Relaxed structures from a DFT study of the reaction Si3H8* → SiH3SiH2SiH2* + H* on Si-terminated tetragonal WSi2(112) precovered with 4.8 CH3 per nm²

They can include metastable forms and reference structures, such as a clean host or a free molecule. Learned potentials proposed many of the starting structures, and made any amorphous part.

A slab (C6H18Si60W24), relaxed in rev-vdW-DF2 with the first 48 atoms held:
108
Lattice="12.8777 0 0 -3.2607 9.6582 0 0 0 27.5" pbc="T T F"
Si 3.079 3.092 6
Si 9.518 3.092 6
Si -0.154 6.311 6
Si 6.285 6.311 6
Si 3.051 9.531 6
Si 9.49 9.531 6
Si 5.51 2.3 6.67
Si 11.949 2.3 6.67
Si 2.276 5.519 6.67
Si 8.715 5.519 6.67
Si -0.957 8.739 6.67
Si 5.482 8.739 6.67
W 1.479 1.485 7.322
W 7.918 1.485 7.322
W 4.685 4.705 7.322
W 11.124 4.705 7.322
W 1.451 7.924 7.322
W 7.89 7.924 7.322
Si 3.887 0.671 7.973
Si 10.326 0.671 7.973
Si 0.654 3.89 7.973
Si 7.093 3.89 7.973
Si 3.86 7.109 7.973
Si 10.299 7.109 7.973
Si 3.085 3.098 8.643
Si 9.524 3.098 8.643
Si -0.148 6.317 8.643
Si 6.29 6.317 8.643
Si 3.057 9.537 8.643
Si 9.496 9.537 8.643
W 5.493 2.283 9.294
W 11.932 2.283 9.294
W 2.26 5.503 9.294
W 8.699 5.503 9.294
W -0.973 8.722 9.294
W 5.465 8.722 9.294
Si 1.462 1.468 9.946
Si 7.901 1.468 9.946
Si 4.668 4.688 9.946
Si 11.107 4.688 9.946
Si 1.435 7.907 9.946
Si 7.874 7.907 9.946
Si 3.893 0.676 10.616
Si 10.332 0.676 10.616
Si 0.66 3.896 10.616
Si 7.099 3.896 10.616
Si 3.866 7.115 10.616
Si 10.304 7.115 10.616
W 3.086 3.1 11.259
W 9.524 3.1 11.258
W -0.147 6.319 11.258
W 6.291 6.319 11.259
W 3.058 9.539 11.259
W 9.497 9.539 11.259
Si 5.509 2.301 11.888
Si 11.948 2.301 11.888
Si 2.276 5.52 11.888
Si 8.714 5.521 11.888
Si -0.958 8.74 11.888
Si 5.481 8.74 11.888
Si 1.453 1.462 12.795
Si 7.893 1.463 12.792
Si 4.659 4.682 12.794
Si 11.098 4.682 12.793
Si 1.426 7.902 12.794
Si 7.865 7.901 12.794
W 3.906 0.691 13.139
W 10.345 0.691 13.139
W 0.672 3.91 13.139
W 7.112 3.91 13.139
W 3.878 7.13 13.139
W 10.318 7.129 13.139
Si 3.044 3.06 13.872
Si 9.483 3.061 13.871
Si -0.189 6.28 13.871
Si 6.249 6.279 13.872
Si 3.017 9.5 13.871
Si 9.455 9.498 13.871
Si 5.548 2.353 14.509
Si 11.986 2.354 14.509
Si 2.314 5.572 14.509
Si 8.755 5.571 14.509
Si -0.918 8.791 14.509
Si 5.521 8.79 14.508
C 5.537 2.344 16.412
C 11.975 2.341 16.412
C 2.303 5.566 16.412
C 8.75 5.558 16.412
C -0.928 8.781 16.412
C 5.514 8.78 16.412
H 2.074 0.129 16.78
H 8.515 0.128 16.78
H 4.809 1.624 16.815
H 11.257 1.61 16.812
H 0.107 2.096 16.781
H 6.543 2.087 16.782
H 11.714 3.346 16.782
H 5.289 3.353 16.779
H 1.58 4.842 16.816
H 8.032 4.83 16.816
H 3.311 5.316 16.782
H 9.76 5.312 16.777
H 2.049 6.574 16.777
H 8.493 6.565 16.781
H -1.649 8.053 16.815
H 4.798 8.05 16.815
H 0.08 8.534 16.782
H 6.524 8.536 16.778
